Computed values

rigid-ion Morse (force field) run on Sn3SiO8 in R-3, rhombohedral finished: elastic tensor component C44 = 100.6 GPa, polycrystalline Poisson's ratio ν (Hill average) = 0.304, polycrystalline longitudinal elastic wave velocity v_l = 7.593 km s⁻¹, aggregate shear-wave velocity V_S = 4.026 km s⁻¹, θ_D^el = 616.1 K
MACE-MPA-0 (machine-learned potential) run on Cu2FeSnSe4 in Fmm2, orthorhombic, ε_biax = -2.4% in the (100) plane, all other strains zero finished: elastic strain energy = 11.27 meV/atom, direction-averaged in-plane stress σ_ip (positive for tension) = -3.365 GPa
PBE run on La2ScAlO6 in P4/mmm, tetragonal, under an applied pressure of 8 GPa finished: volume change = -4.117 %
r2SCAN run on TiHfCN in Pm, monoclinic finished: average volume per atom = 11.0 Å³ per atom
PBE run on Ta3Ni2Si in Fd-3m, at 7.5 GPa finished: calculated band gap E_g = 0.00 eV
PBEsol run on 2H delafossite CuInO2, [0001] axis strained uniaxially by +3% finished: min. optical phonon freq. at Γ (imag. as negative) = 42.76 cm^-1
PBE run on Ni2Cu3 in C2/m, monoclinic, (001) plane strained biaxially by +2.4% finished: average volume per atom = 11.7 Å³ per atom
RPBE run on NbWMo2Se8 in P-6m2, hexagonal finished: average DOS within approximately ±0.4 eV of the Fermi level = 0.220 states/eV per atom